Simulation summary

At the r²SCAN+rVV10 level, a free-standing (111) slab of polar orthorhombic (Pca21) HfO₂ with 5 cation layers (polar axis along c, 2 O replaced by NH on each surface per 45 Å² cell) (remark: not checked against measurements; includes the effect of the field from its faces' net charge) shows an excess stress per face along the cell's 7.11 Å edge (positive if tensile) of 2.67 N/m, an excess stress per face perpendicular to the cell's 7.11 Å edge (positive if tensile) of 3.50 N/m and a magnitude of the shear excess stress per face along the cell's 7.11 Å edge of 0.10 N/m.